formula & space group & case & functional & remark & result \\
\hline
L10 TiGa & P4/mmm & - & r²SCAN + Boltzmann transport & this method missed its lab check & electron mean free path in the a direction at 295 K, as the ρλ product over the electron-phonon resistivity 7.54 nm; electron mean free path in the c direction at 295 K, as the ρλ product over the electron-phonon resistivity 4.77 nm; current-weighted electron MFP along a at 295 K 7.94 nm; electron mean free path along [001], weighted by contribution to the current, at 295 K 6.50 nm \\
half-Heusler MgAuSn & F-43m & - & PBEsol + Boltzmann transport & the same calculation in r2SCAN missed its lab check & electron mean free path λ at 295 K, from the ρλ product and the phonon-limited resistivity 16.7 nm; electronic mean free path at 295 K, weighted by contribution to the current 17.4 nm \\
CaF2-type CoSi$_2$ & - & - & r²SCAN + Boltzmann transport & this method missed its lab check & electron mean free path λ at 295 K, from the ρλ product and the phonon-limited resistivity 10.7 nm; electronic mean free path at 295 K, weighted by contribution to the current 11.3 nm \\
Rh & - & - & PBEsol + Boltzmann transport & - & electron mean free path λ at 295 K, from the ρλ product and the phonon-limited resistivity 7.85 nm; electronic mean free path at 295 K, weighted by contribution to the current 8.53 nm \\
D022 Al$_3$Ta & - & tetragonal D0_22-ordered, space group I4/mmm (No. 139) & PBEsol + Boltzmann transport & the same calculation in r2SCAN missed its lab check & electron mean free path in the a direction at 295 K, as the ρλ product over the electron-phonon resistivity 25.9 nm; electron mean free path in the c direction at 295 K, as the ρλ product over the electron-phonon resistivity 18.7 nm; current-weighted electron MFP along a at 295 K 33.6 nm; electron mean free path along [001], weighted by contribution to the current, at 295 K 26.3 nm \\
hexagonal Zr$_4$Al$_3$ intermetallic & P6/mmm, No. 191 & - & r²SCAN + Boltzmann transport & this method missed its lab check & electron mean free path in the a direction at 295 K, as the ρλ product over the electron-phonon resistivity 7.31 nm; electron mean free path in the c direction at 295 K, as the ρλ product over the electron-phonon resistivity 8.20 nm; current-weighted electron MFP along a at 295 K 8.31 nm; electron mean free path along [001], weighted by contribution to the current, at 295 K 8.71 nm \\
hexagonal ScRu$_2$ intermetallic & P6$_3$/mmc, No. 194 & - & r²SCAN + Boltzmann transport & this method missed its lab check; the mean free path is too short for Boltzmann transport to be reliable & electron mean free path in the a direction at 295 K, as the ρλ product over the electron-phonon resistivity 1.83 nm; electron mean free path in the c direction at 295 K, as the ρλ product over the electron-phonon resistivity 1.47 nm; current-weighted electron MFP along a at 295 K 2.26 nm; electron mean free path along [001], weighted by contribution to the current, at 295 K 1.68 nm \\
tetragonal calcium silver germanide CaAg$_2$Ge$_2$ & I4/mmm, No. 139 & - & PBEsol + Boltzmann transport & the same calculation in r2SCAN missed its lab check & electron mean free path in the a direction at 295 K, as the ρλ product over the electron-phonon resistivity 13.5 nm; electron mean free path in the c direction at 295 K, as the ρλ product over the electron-phonon resistivity 15.2 nm; current-weighted electron MFP along a at 295 K 14.3 nm; electron mean free path along [001], weighted by contribution to the current, at 295 K 15.1 nm \\
delta-Ni$_2$Al$_3$ & - & - & RPBE + Boltzmann transport & the same calculation in r2SCAN missed its lab check & electron mean free path in the a direction at 295 K, as the ρλ product over the electron-phonon resistivity 23.7 nm; electron mean free path in the c direction at 295 K, as the ρλ product over the electron-phonon resistivity 26.5 nm; current-weighted electron MFP along a at 295 K 25.7 nm; electron mean free path along [001], weighted by contribution to the current, at 295 K 29.3 nm \\
tetragonal calcium nickel silicide CaNi$_2$Si$_2$ & I4/mmm, No. 139 & - & PBEsol + Boltzmann transport & the same calculation in r2SCAN missed its lab check & electron mean free path in the a direction at 295 K, as the ρλ product over the electron-phonon resistivity 6.73 nm; electron mean free path in the c direction at 295 K, as the ρλ product over the electron-phonon resistivity 9.68 nm; current-weighted electron MFP along a at 295 K 7.45 nm; electron mean free path along [001], weighted by contribution to the current, at 295 K 10.2 nm \\
Rh2As & Fm-3m & - & r²SCAN with spin–orbit coupling + Boltzmann transport & the same calculation in r2SCAN missed its lab check & electron mean free path λ at 295 K, from the ρλ product and the phonon-limited resistivity 22.7 nm; electronic mean free path at 295 K, weighted by contribution to the current 23.1 nm \\
cubic LiIrGa$_2$ intermetallic & Fm$\bar{3}$m, No. 225 & - & RPBE + Boltzmann transport & the same calculation in r2SCAN missed its lab check & electron mean free path λ at 295 K, from the ρλ product and the phonon-limited resistivity 4.15 nm; electronic mean free path at 295 K, weighted by contribution to the current 4.60 nm \\
damiaoite (PtIn$_2$) & - & - & r²SCAN with spin–orbit coupling + Boltzmann transport & the same calculation in r2SCAN missed its lab check & electron mean free path λ at 295 K, from the ρλ product and the phonon-limited resistivity 15.6 nm; electronic mean free path at 295 K, weighted by contribution to the current 16.3 nm \\
half-Heusler MgNiBi & F-43m & - & r²SCAN with spin–orbit coupling + Boltzmann transport & the same calculation in r2SCAN missed its lab check & electron mean free path λ at 295 K, from the ρλ product and the phonon-limited resistivity 10.7 nm; electronic mean free path at 295 K, weighted by contribution to the current 11.2 nm \\
hexagonal BaAg$_5$ intermetallic & P6/mmm, No. 191 & - & r²SCAN with spin–orbit coupling + Boltzmann transport & the same calculation in r2SCAN missed its lab check & electron mean free path in the a direction at 295 K, as the ρλ product over the electron-phonon resistivity 5.34 nm; electron mean free path in the c direction at 295 K, as the ρλ product over the electron-phonon resistivity 7.00 nm; current-weighted electron MFP along a at 295 K 6.76 nm; electron mean free path along [001], weighted by contribution to the current, at 295 K 7.75 nm \\
tetragonal yttrium palladium silicide YPd$_2$Si$_2$ & I4/mmm, No. 139 & - & r²SCAN + Boltzmann transport & this method missed its lab check & electron mean free path in the a direction at 295 K, as the ρλ product over the electron-phonon resistivity 7.18 nm; electron mean free path in the c direction at 295 K, as the ρλ product over the electron-phonon resistivity 8.80 nm; current-weighted electron MFP along a at 295 K 8.28 nm; electron mean free path along [001], weighted by contribution to the current, at 295 K 9.48 nm \\